Computed values

Mo(110)/w-Al$_{0.67}$Sc$_{0.33}$N(0001)/Mo(110) capacitor in short circuit, 8 cation planes thick, ordered alloy with zigzag chains of the rarer cation, at -2% biaxial strain, bcc Mo strained to fit the film, abrupt single-domain model / HSE06 band edges on the r2SCAN+rVV10 line-up (remark: this method missed its lab check; the electrode is strained by up to 6.3%) / n-type Schottky barrier with polarisation pointing away from the interface 1.43 eV / electron Schottky barrier height with polarization pointing toward the interface 2.08 eV / p-type Schottky barrier with polarisation pointing away from the interface 3.11 eV / hole Schottky barrier height with polarization pointing toward the interface 2.46 eV
short-circuited Pt/o-Hf$_{0.5}$Zr$_{0.5}$O$_2$/Pt heterostructure (polar Pca2_1 phase, all layers (111)-oriented), 6 cation planes thick, ordered alloy, fcc Pt strained to fit the film, abrupt single-domain model, polarization counted from cubic fluorite, with 1/2 O removed and 1/2 N added for each outermost cation at its top interface, polarized toward the top interface / r2SCAN+rVV10 (remark: the same calculation in HSE06 missed its lab check; an electrode reconstructed) / n-type Schottky barrier with polarisation pointing away from the interface 2.37 eV / electron Schottky barrier height with polarization pointing toward the interface 2.18 eV / p-type Schottky barrier with polarisation pointing away from the interface 2.22 eV / hole Schottky barrier height with polarization pointing toward the interface 2.42 eV
ferroelectric o-phase (Pca21) Hf$_{0.5}$Zr$_{0.5}$O$_2$ (001) layer between two grounded N-terminated TiN (111) contacts, 8-cation-layer single-domain film, chemically ordered alloy, rock-salt TiN electrodes strained to match it, abrupt interfaces, polarization relative to cubic fluorite, O-enriched top interface (1/2 atom added per outermost cation), polarized toward the bottom electrode / LDA on r2SCAN+rVV10 geometries (remark: the same calculation in HSE06 missed its lab check; an electrode reconstructed) / n-type Schottky barrier with polarisation pointing away from the interface 2.79 eV / electron Schottky barrier height with polarization pointing toward the interface 3.95 eV / p-type Schottky barrier with polarisation pointing away from the interface 1.24 eV / hole Schottky barrier height with polarization pointing toward the interface 0.08 eV
a shorted capacitor of polar (Pca21) Hf0.5Zr0.5O2 (111) between Rh(111) electrodes, 6 cation planes thick, ordered alloy, fcc Rh strained to fit the film, abrupt single-domain model, polarization counted from cubic fluorite, with 1/2 O removed for each outermost cation at its top interface, polarized toward the top interface / PBEsol on r2SCAN+rVV10 geometries (remark: the same calculation in HSE06 missed its lab check) / n-type Schottky barrier with polarisation pointing away from the interface 1.73 eV / electron Schottky barrier height with polarization pointing toward the interface 1.62 eV / p-type Schottky barrier with polarisation pointing away from the interface 2.29 eV / hole Schottky barrier height with polarization pointing toward the interface 2.40 eV
short-circuited Hf/wz-Al$_{0.75}$Y$_{0.25}$N/Hf heterostructure with all layers (0001)-oriented, 8 cation monolayers, zigzag-chain minority-cation order, hcp Hf epitaxially strained to the film, single-domain state / PBEsol on r2SCAN+rVV10 geometries (remark: the same calculation in HSE06 missed its lab check; the electrode is strained by up to 5.0%; an interface reacted; a band edge may be pinned at the Fermi level) / n-type Schottky barrier with polarisation pointing away from the interface 0.16 eV / electron Schottky barrier height with polarization pointing toward the interface 0.70 eV / p-type Schottky barrier with polarisation pointing away from the interface 2.57 eV / hole Schottky barrier height with polarization pointing toward the interface 2.03 eV
MFM capacitor at V = 0 (film: Pca21 HfO$_2$ (001), both electrodes: W (110)), monodomain film of 10 cation layers, body-centered cubic tungsten strained to match it, abrupt interfaces, cubic fluorite as the nonpolar reference / LDA on r2SCAN+rVV10 geometries (remark: the same calculation in HSE06 missed its lab check) / n-type Schottky barrier with polarisation pointing away from the interface 1.52 eV / electron Schottky barrier height with polarization pointing toward the interface 1.96 eV / p-type Schottky barrier with polarisation pointing away from the interface 2.79 eV / hole Schottky barrier height with polarization pointing toward the interface 2.35 eV
ferroelectric o-phase (Pca21) HfO$_2$ (001) layer between two grounded Ti-terminated TiN (111) contacts, 8 cation planes thick, rock-salt TiN strained to fit the film, abrupt single-domain model, polarization counted from cubic fluorite, with 1/2 O added and 1/2 H added for each outermost cation at its top interface, polarized toward the top interface / PBEsol on r2SCAN+rVV10 geometries (remark: the same calculation in HSE06 missed its lab check) / n-type Schottky barrier with polarisation pointing away from the interface 0.92 eV / electron Schottky barrier height with polarization pointing toward the interface 1.02 eV / p-type Schottky barrier with polarisation pointing away from the interface 3.47 eV / hole Schottky barrier height with polarization pointing toward the interface 3.37 eV
W(110)/w-Al$_{0.67}$Sc$_{0.33}$N(0001)/W(110) capacitor in short circuit, 8 cation planes thick, ordered alloy with zigzag chains of the rarer cation, bcc W strained to fit the film, abrupt single-domain model, with 1/3 N added for each outermost cation at its top interface, polarized toward the top interface / r2SCAN+rVV10 (remark: the same calculation in HSE06 missed its lab check) / n-type Schottky barrier with polarisation pointing away from the interface 0.96 eV / electron Schottky barrier height with polarization pointing toward the interface 1.61 eV / p-type Schottky barrier with polarisation pointing away from the interface 2.38 eV / hole Schottky barrier height with polarization pointing toward the interface 1.74 eV
ferroelectric o-phase (Pca21) Hf$_{0.5}$Zr$_{0.5}$O$_2$ (001) layer between two grounded Ta-terminated TaN (111) contacts, 8 cation planes thick, ordered alloy, rock-salt TaN strained to fit the film, abrupt single-domain model, polarization counted from cubic fluorite, with 1/2 O removed and 1/2 N added for each outermost cation at its top interface, polarized away from the top interface / PBEsol on r2SCAN+rVV10 geometries (remark: the same calculation in HSE06 missed its lab check; an electrode reconstructed) / n-type Schottky barrier with polarisation pointing away from the interface 1.16 eV / electron Schottky barrier height with polarization pointing toward the interface 1.59 eV / p-type Schottky barrier with polarisation pointing away from the interface 2.89 eV / hole Schottky barrier height with polarization pointing toward the interface 2.46 eV
wurtzite AlN(0001) slab between two HfN(110) contacts held at equal potential, 8 cation layers thick, rock-salt HfN strained to match the film, abrupt interfaces, single domain / PBEsol on r2SCAN+rVV10 geometries (remark: the same calculation in HSE06 missed its lab check) / n-type Schottky barrier with polarisation pointing away from the interface 2.37 eV / electron Schottky barrier height with polarization pointing toward the interface 1.37 eV / p-type Schottky barrier with polarisation pointing away from the interface 1.82 eV / hole Schottky barrier height with polarization pointing toward the interface 2.82 eV
tetragonal (P4mm) PbTiO$_3$(001) sandwiched between short-circuited Au(001) electrodes, t = 17 cation planes, TiO$_2$ termination, face-centred cubic Au electrodes at the film's in-plane lattice constant, abrupt monodomain slab / HSE06 band edges on the r2SCAN+rVV10 line-up (remark: this method missed its lab check; the electrode is strained by up to 5.7%; sensitive to the k-mesh; a band edge is near the Fermi level in r2SCAN+rVV10, so carriers may spill into the film) / n-type Schottky barrier with polarisation pointing away from the interface 1.64 eV / electron Schottky barrier height with polarization pointing toward the interface 0.74 eV / p-type Schottky barrier with polarisation pointing away from the interface 1.26 eV / hole Schottky barrier height with polarization pointing toward the interface 2.16 eV
Pt(111)/w-AlN(0001)/Pt(111) capacitor in short circuit, 8 cation planes thick, fcc Pt strained to fit the film, abrupt single-domain model, with 1 N removed and 1 O added for each outermost cation at its top interface, polarized toward the top interface / r2SCAN+rVV10 (remark: the same calculation in HSE06 missed its lab check; an electrode reconstructed) / n-type Schottky barrier with polarisation pointing away from the interface 3.38 eV / electron Schottky barrier height with polarization pointing toward the interface 0.73 eV / p-type Schottky barrier with polarisation pointing away from the interface 1.46 eV / hole Schottky barrier height with polarization pointing toward the interface 4.11 eV